Computed values

1. gas-phase ligand exchange Cu(dmap)2 + BH3 → CuH(dmap) + BH2OCH(CH2N(CH3)2)(CH3), dmap: 1-dimethylamino-2-propoxide: PBE0-D3(BJ)//ωB97X-D3(BJ) (remark: not checked against measurements) transition-state enthalpy at 298 K (relative to the separated reactants, doublet path, step 2 of 2) -72.3 kJ/mol
2. the gas-phase ligand exchange Cu(Me-amd) + Al(CH3)3 → Cu(CH3) + Al(Me-amd)(CH3)2, Me-amd: N,N'-dimethylacetamidinate: PW6B95-D3(BJ)//ωB97X-D3(BJ) (remark: not checked against measurements) 298 K enthalpy of the transition structure for elementary step 2 of 2 on the singlet PES relative to infinitely separated reactants -205.5 kJ/mol
3. homogeneous gas reaction ZrF4 + SiH2 → Zr(SiH2F)F3 (bond insertion): PBE0-D3(BJ)//ωB97X-D3(BJ) (remark: the same calculation in ωB97M-V missed its lab check on activation energies) 298 K enthalpy of the transition structure for elementary step 2 of 2 on the singlet PES relative to infinitely separated reactants -118.4 kJ/mol
4. the gas-phase oxidative addition Pt(CH3)2 + N2H4 → Pt(CH3)2(NH2)2: r2SCAN-D4//ωB97X-D3(BJ) (remark: the same calculation in ωB97M-V missed its lab check on activation energies; spin-contaminated) 298 K enthalpy of the transition structure for elementary step 2 of 2 on the singlet PES relative to infinitely separated reactants 9.9 kJ/mol
5. gas-phase reaction WCl5 + Si(NH2)4 → W(NHSi(NH2)3)Cl4 + HCl, second reactant: a molecular model of an amino group; surface modeled: silicon nitride: PW6B95-D3(BJ)//ωB97X-D3(BJ) (ωB97X-V for some structures) (remark: not checked against measurements; another of the model's groups binds in the highest saddle, which may lie too low; a far lower saddle may exist; strong spin-orbit coupling is left out) transition-state enthalpy at 298 K (relative to the separated reactants, doublet path, step 1 of 2) -19.4 kJ/mol
6. the gas-phase ligand exchange IrF6 + SiCl4 → IrClF5 + SiCl3F: ωB97M-V//ωB97X-D3(BJ) (remark: not checked against measurements; strong spin-orbit coupling is left out) transition-state enthalpy at 298 K (relative to the separated reactants, quartet path, step 1 of 2) 102.5 kJ/mol
7. gas-phase reaction Hf(CH3O)3Cp + Si(NH2)4 → Hf(CH3O)2(NH2)Cp + Si(NH2)3(OCH3), second reactant: a molecular model of an amino group; surface modeled: silicon nitride: r2SCAN-D4//ωB97X-D3(BJ) (remark: not checked against measurements; another of the model's groups binds in the highest saddle, which may lie too low) 298 K enthalpy of the transition structure for elementary step 2 of 2 on the singlet PES relative to infinitely separated reactants -11.6 kJ/mol
8. gas-phase ligand exchange IrCp(CO)2 + Al(CH3)3 → Ir(CH3)(CO)2 + Al(CH3)2Cp: r2SCAN-D4//ωB97X-D3(BJ) (remark: not checked against measurements; one step's saddle wasn't found in DFT) 298 K enthalpy of the transition structure for elementary step 1 of 2 on the singlet PES relative to infinitely separated reactants 88.9 kJ/mol
9. the gas-phase reaction HfCpCl3 + Si(NH2)4 → Hf(NH2)Cl3 + Si(NH2)3(cyclo[CHCHCHCHCH]), second reactant: a molecular model of an amino group; surface modeled: silicon nitride: ωB97M-V//ωB97X-D3(BJ) (remark: not checked against measurements; another of the model's groups binds in the highest saddle, which may lie too low) 298 K enthalpy of the transition structure for elementary step 2 of 2 on the singlet PES relative to infinitely separated reactants 67.6 kJ/mol
10. the gas-phase ligand exchange TaCl5 + Al(C2H5)3 → Ta(C2H5)Cl4 + Al(C2H5)2Cl: PBE0-D3(BJ)//ωB97X-D3(BJ) (remark: not checked against measurements) 298 K enthalpy of the transition structure for elementary step 2 of 2 on the singlet PES relative to infinitely separated reactants -67.1 kJ/mol
11. gas-phase allyl/hydride exchange Ni(C3H5)Cp + AlH(CH3)2 → Ni(H)Cp + Al(CH2CHCH2)(CH3)2: PBE0-D3(BJ)//ωB97X-D3(BJ) (remark: not checked against measurements; spin-contaminated) 298 K enthalpy of the transition structure for elementary step 1 of 2 on the singlet PES relative to infinitely separated reactants -2.9 kJ/mol
12. gas-phase reaction HfCl4 + SiH3OSiOSiH3 → Hf(SiCl(OSiH3)2)Cl3, second reactant: a molecular model of a twofold Si, which is a silylene; surface modeled: silica: ωB97M-V//ωB97X-D3(BJ) (remark: not checked against measurements) 298 K enthalpy of the transition structure for elementary step 2 of 2 on the singlet PES relative to infinitely separated reactants -30.2 kJ/mol